At the MACE-MPA-0 (machine-learned potential) level, a (101) slab of Ta₅Fe [P4/mmm] (12.1 Å thick layer) shows a surface energy per unit area of 2.52 J/m2. According to N12, a (010) slab of Co₃PdNi₆ [P2₁/m] (7.0 Å thick layer) (remark: doubtful: it includes the strain energy of another functional's geometry) has a surface energy per unit area of 2.35 J/m2. According to TM, a (100) slab of orthorhombic perovskite NaOsO₃ (10.7 Å thick layer) (remark: doubtful: it includes the strain energy of another functional's geometry) has a surface energy per unit area of 1.39 J/m2. According to PBEsol+U, a (100) slab of Ga₂MnWO₈ [Cmmm] (9.5 Å thick layer) (remark: doubtful: it includes the strain energy of another functional's geometry) has a surface energy per unit area of 1.76 J/m2. At the PET-MAD-S 1.6 (machine-learned potential) level, a (001) slab of CsAuSe₃ [C2/c] (10.6 Å thick layer) shows a surface energy per unit area of 0.13 J/m2. At the GGA-PBEsol level, a (010) slab of MnCoAlB₂ [Amm2] (10.1 Å thick layer) shows a surface energy per unit area of 3.32 J/m2. At the PET-MAD-S 1.6 (machine-learned potential) level, a (010) slab of Ru₅Pt₂ [Immm] (3.8 Å thick layer) shows a surface energy per unit area of 2.70 J/m2. At the DFT-LDA level, the (100) surface of LaYBi [P4/nmm] (11.5 Å film) (remark: doubtful: it includes the strain energy of another functional's geometry) shows a surface energy per unit area of 1.11 J/m2. According to r²SCAN, the (11-20) surface of Nb3WC4 [R-3m] (4.7 Å film) has a surface energy per unit area of 3.10 J/m2. According to GGA-PBEsol, the (001) surface of TaNbWMo3 [P21/m] (8.5 Å film) has a surface energy per unit area of 3.60 J/m2. According to r²SCAN, a (101̄0) slab of Ca₆AuSb₂ [P6̄2m] (21.3 Å thick layer) has a surface energy per unit area of 0.58 J/m2. According to GGA-PBEsol, a (101̄0) slab of Hf₂Si [P6̄2m] (12.5 Å thick layer) has a surface energy per unit area of 2.35 J/m2. According to DFT-LDA, the (100) surface of Cs2GeF2Cl4 [I4/mmm] (7.0 Å film) (remark: doubtful: it includes the strain energy of another functional's geometry) has a surface energy per unit area of 0.13 J/m2. At the PET-OMat-S (machine-learned potential) level, a (101̄0) slab of Cs₂CaCdI₆ [P3̄m1] (7.1 Å thick layer) shows a surface energy per unit area of 0.03 J/m2. According to GGA-PBEsol, a (110) slab of Zr₂NbIn [P4/mmm] (5.0 Å thick layer) has a surface energy per unit area of 1.69 J/m2. At the EAM (force field) level, a (100) slab of FePt₄ [I4/m] (12.2 Å thick layer) shows a surface energy per unit area of 2.93 J/m2.